- In3Ru (P42/mnm, #136), +1.5% biaxial strain in the (110) plane, other dimensions held: HSE06 average nearest-neighbor distance ⟨d_NN⟩ 2.688 Å, minimum first-shell coordination distance d_min of In 2.652 Å, d_max from In to its first coordination shell 2.803 Å
- TaP (Cmcm, #63), +2% biaxial strain in the (001) plane, other dimensions held: r2SCAN average nearest-neighbor distance ⟨d_NN⟩ 2.519 Å, minimum first-shell coordination distance d_min of P 2.519 Å, d_max from P to its first coordination shell 2.929 Å
- Pb6Pt2SrBa (Amm2, #38), on the lattice of BaSrPt2Sn6: r2SCAN average nearest-neighbor distance ⟨d_NN⟩ 2.837 Å, mean distance between the Pb site and its first-shell neighbors 2.681 Å
- Sn2S3Se (P-1, #2), -3.6% biaxial strain in the (001) plane, other dimensions held: r2SCAN+D3(BJ) average nearest-neighbor distance ⟨d_NN⟩ 2.557 Å, minimum first-shell coordination distance d_min of Se 2.646 Å, d_max from Se to its first coordination shell 2.679 Å
- beta-O (R-3m): r2SCAN+D3(BJ) (remark: doubtful) average nearest-neighbor distance ⟨d_NN⟩ 1.207 Å, unit-cell edge length a 3.354 Å, c-axis lattice parameter 11.23 Å, shortest O nearest-neighbor distance 1.207 Å; vs expt.: a = 3.307, c = 11.256 Å (β)
- RbVBr6 (F-43m), +4.5% uniaxial strain along [001], other dimensions held: HSE06 average nearest-neighbor distance ⟨d_NN⟩ 2.587 Å, minimum first-shell coordination distance d_min of V 2.416 Å, d_max from V to its first coordination shell 2.429 Å
- TaNaF6 (P42/mcm, #132), +4.5% shear strain between [001] and [110]: HSE06 average nearest-neighbor distance ⟨d_NN⟩ 1.961 Å, minimum first-shell coordination distance d_min of Na 2.357 Å, d_max from Na to its first coordination shell 2.375 Å
- BiPt2BaSb (P21/m, #11), on the lattice of BaAu2BiSb: r2SCAN average nearest-neighbor distance ⟨d_NN⟩ 2.909 Å, mean distance between the Pt site and its first-shell neighbors 2.908 Å
- SnPb4Se3Te2 (I4mm, #107), +2% biaxial strain in the (001) plane, other dimensions held: HSE06 average nearest-neighbor distance ⟨d_NN⟩ 2.993 Å, minimum first-shell coordination distance d_min of Pb 2.945 Å, d_max from Pb to its first coordination shell 3.512 Å
- HfPdFeGa (I-4m2), +2.4% shear strain between [001] and [110]: PBEsol average nearest-neighbor distance ⟨d_NN⟩ 2.646 Å, minimum first-shell coordination distance d_min of Ga 2.638 Å, d_max from Ga to its first coordination shell 2.709 Å
- Pd2B (Pnnm, #58), +2.25% biaxial strain in the (001) plane, other dimensions held: r2SCAN average nearest-neighbor distance ⟨d_NN⟩ 2.124 Å, minimum first-shell coordination distance d_min of Pd 2.124 Å, d_max from Pd to its first coordination shell 2.190 Å
- RhAs (P63/mmc, #194), on the lattice of CoAs: PBEsol average nearest-neighbor distance ⟨d_NN⟩ 2.376 Å, average distance from the Rh site to its 8 nearest neighbors 2.401 Å
- Cd2Ni3Y3N2 (R-3m, #166), on the lattice of Y3Ni3Zn2N2: r2SCAN average nearest-neighbor distance ⟨d_NN⟩ 2.174 Å, mean distance between the Cd site and its first-shell neighbors 2.574 Å
- C6Br4O6Ru2 (C2/m, #12), +3.6% shear strain between [100] and [010]: HSE06+D3 average nearest-neighbor distance ⟨d_NN⟩ 1.536 Å, minimum first-shell coordination distance d_min of O 1.136 Å, d_max from O to its first coordination shell 1.138 Å
- InCs2Sb (P21/m, #11), +1% uniaxial strain along [010], other dimensions held: HSE06 average nearest-neighbor distance ⟨d_NN⟩ 3.440 Å, minimum first-shell coordination distance d_min of In 2.943 Å, d_max from In to its first coordination shell 2.943 Å
- Ta2TiHfSi8 (P2, #3), +6.75% shear strain between [001] and [010]: r2SCAN average nearest-neighbor distance ⟨d_NN⟩ 2.534 Å, minimum first-shell coordination distance d_min of Ta 2.596 Å, d_max from Ta to its first coordination shell 3.394 Å
- pyrochlore Sc2Si2O7 (Fd-3m, #227), +2.25% shear strain between [001] and [110]: r2SCAN average nearest-neighbor distance ⟨d_NN⟩ 1.838 Å, minimum first-shell coordination distance d_min of O 1.761 Å, d_max from O to its first coordination shell 2.020 Å
- Be4CsAs3 (P4/mmm, #123), on the lattice of CsBe4P3: r2SCAN average nearest-neighbor distance ⟨d_NN⟩ 2.395 Å, mean distance between the As site and its first-shell neighbors 2.280 Å
- Ga2Al4As3Bi3 (P3m1, #156), on the lattice of Ga2Al4As3Sb3: r2SCAN average nearest-neighbor distance ⟨d_NN⟩ 2.523 Å, average distance from the Bi site to its 4 nearest neighbors 2.651 Å
- SrIn4As2 (C2/m), on the lattice of BaIn4As2: r2SCAN average nearest-neighbor distance ⟨d_NN⟩ 2.912 Å, average distance from the Sr site to its 14 nearest neighbors 3.654 Å
- BeAg2GeS4 (I-42m), on the lattice of BeAg2SnS4: r2SCAN average nearest-neighbor distance ⟨d_NN⟩ 2.311 Å, average distance from the Ge site to its 4 nearest neighbors 2.277 Å
- Pd2Ni2Fe7Re3 (P4mm, #99), on the lattice of Mn3Fe7Ni2Pd2: PBEsol average nearest-neighbor distance ⟨d_NN⟩ 2.476 Å, average distance from the Re site to its 12 nearest neighbors 2.538 Å
- UKCsBr6 (F-43m, #216), +1.5% biaxial strain in the (111) plane, other dimensions held: PBEsol average nearest-neighbor distance ⟨d_NN⟩ 2.995 Å, minimum first-shell coordination distance d_min of K 3.850 Å, d_max from K to its first coordination shell 3.905 Å
- ZnIr2Zr2 (P4/mbm, #127): r2SCAN (remark: doubtful) average nearest-neighbor distance ⟨d_NN⟩ 2.725 Å